First-principles data

compound; system; theory; remark; result
thermal ALD of Mo3Si on Si-terminated Mo3Si(110) from MoCl4, then SiCl4, then H2; doses: 10 Pa for 2 s then 100 Pa for 10 s then 100 Pa for 10 s, with 5 s purges; a mean-field microkinetic model on RPBE//rev-vdW-DF2 (worse than guessing on published processes); "this model missed its lab check; no growth of Mo3Si; that may be false, as this functional puts deposition too far uphill; not yet steady"; "net areal density of Mo atoms added per cycle at 100 °C 0.059 atoms/nm²; net areal density of Si atoms added per cycle at 100 °C 0.00 atoms/nm²"
thermal ALD of Mo on Mo(110) using Cp2MoH2 followed by (CH3)3CNH2; doses: 10 Pa for 2 s then 100 Pa for 10 s, with 5 s purges; a mean-field microkinetic model on r²SCAN+rVV10//rev-vdW-DF2 (worse than guessing on published processes); "this model missed its lab check; the model has no sink for the precursor's carbon, so any that stays limits growth; no growth of Mo, with solid C favoured; that may be false, as this functional puts deposition too far uphill"; "net areal density of Mo atoms added per cycle at 100 °C 0.00 atoms/nm²; net areal density of Mo atoms added per cycle at 200 °C 0.00 atoms/nm²; net areal density of Mo atoms added per cycle at 300 °C 0.00 atoms/nm²; net areal density of Mo atoms added per cycle at 400 °C 0.00 atoms/nm²"